Computed values

crystal	space group	case	functional	remark	result	experiment
Hf2Nb2S5Te3	Pm	Bi(Te) (site 3 of 3), site fraction 1/6	PET-OMAD-S (machine-learned potential)	doubtful: it includes the strain energy of another functional's geometry	substitution energy 1.20 eV	-
Mg7In	C2/m	Ag(In), site fraction 1/4	DFT-HSE06	-	substitution energy 0.19 eV	-
dimolybdenum carbide (Mo2C)	Pbcn	-	SevenNet-l3i5 (machine-learned potential)	-	formation energy -0.20 eV per atom	formation enthalpy -52.3 kJ/mol (orthorhombic, 298 K)
TiC2O6	P21/c	Bi substituting for Ti, 1 in 4	DFT-r2SCAN	-	net spin moment of the cell 1 μB; largest spin moment on one atom 0.104 μB	-
Co2HfSi2	I4/mmm	Au substituting for Si, 1 in 10	PBEsol+DMFT	-	largest lasting moment of a d shell in the paramagnet 0.118 μB; largest instantaneous moment of a d shell 1.376 μB	-
(010) Zr2NiCu surface	P21/m	6.2 Å thin film	DFT-r2SCAN	-	theoretical band gap 0.00 eV	-
CsNa2TaSe3S	Cm	-	DFT-PBEsol	-	theoretical band gap 2.03 eV	-
BaAs3	C2/m	-	GAM	doubtful: it includes the strain energy of another functional's geometry	formation energy -0.43 eV per atom	-
LuH2Br	-	2D sheet	HSE12	-	theoretical widest gap near the Fermi level 2.747 eV; theoretical gap between filled and empty levels 2.747 eV	-
HfTi4Al2C3	R3m	Si(Al) (next to 6 Al, 3 Hf and 3 Ti), site fraction 1/8	r²SCAN+SOC	-	density of states within about 0.4 eV of the Fermi level 0.308 states/eV per atom	-
(110) Pd5Ni surface	P4/mmm	5.8 Å thin film	DFT-PBEsol	-	surface energy 1.98 J/m²	-
NaYIn2I6	R3	neutral I vacancy (site 1 of 2), 30-atom cell	DFT-r2SCAN	-	net spin moment of the cell 1 μB; largest spin moment on one atom 0.090 μB	-
(110) CaIrGaSn surface	Cmc21	11.8 Å thin film	DFT-r2SCAN	-	work function 4.46 eV	-
Fe2CoAl4	I4/mmm	Co(Al)^{0}, 28-site supercell	DFT-PBEsol	doubtful: the average over energy may be far from the value at the Fermi level itself, and can even change the other way	density of states within about 0.4 eV of the Fermi level 0.812 states/eV per atom	-
TaV4Ni	Cmmm	-	PET-OMat-S (machine-learned potential)	-	shear modulus (Hill average) 46.13 GPa; Young's modulus (Hill average) 127.6 GPa; highest zone-centre vibration of the computed cell 285.5 cm⁻¹; Poisson's ratio (Hill average) 0.383; longitudinal speed of sound in a polycrystal 5.230 km/s; transverse speed of sound in a polycrystal 2.280 km/s	-
fcc ruthenium monohydride	-	-	DFT-HSE06	doubtful: it includes the strain energy of another functional's geometry	formation energy 0.12 eV per atom	-
Sc5ZrRu6	Immm	-	HISS	-	theoretical band gap 0.00 eV	-
Nb6Mo5Rh	Immm	-	HSE12	-	theoretical band gap 0.00 eV	-
Ca2ZnGa6	C2/m	(110) surface, 15.1 Å film	DFT-r2SCAN	-	work function 3.27 eV	-
Mg5STe4	I-4m2	-	SCAN	-	electron effective mass 0.25 electron masses	-
Sc5Ru4In	P4/mmm	-	r²SCAN+SOC	-	density of states within about 0.2 eV of the Fermi level 0.552 states/eV per atom	-
NbRuCu	I4mm	-	DFT-PBEsol	-	bulk modulus 222 GPa	-
lead hexafluorozirconate (PbZrF6)	-	thin (110)-oriented layer, about 9 Å thick, with bromine in place of the outermost fluorine	DFT-PBEsol	-	ionization energy 7.14 eV	-
YCu4Zn2	I4/mmm	Vac(Cu)^{0}, relative to the pure elements, supercell of 28 atoms	DFT-HSE06	doubtful: it includes the strain energy of another functional's geometry	formation energy 0.73 eV	-